Simulation summary

* α-cristobalite SiO2(101) with a single-silanol density of 4.9 nm⁻², band of the umbrella of CH3 bonded to N (mixed with the antisymmetric deformation of CH3 bonded to N; 6 modes per cell) at the reacting site after the step Hf-O-H* + Hf(NMe2)4 → Hf-O-Hf(NMe2)3* + HNMe2 (earlier: HfCl4 binds at O-H and loses Cl as HCl, then H2O replaces the grafted group's Cl with OH, releasing HCl (three times)), slab model with a cell area of 1.6 nm²: rev-vdW-DF2 (remark: not checked against measurements; the product may have lower forms) infrared intensity per cell for polarization perpendicular to the surface 31 km/mol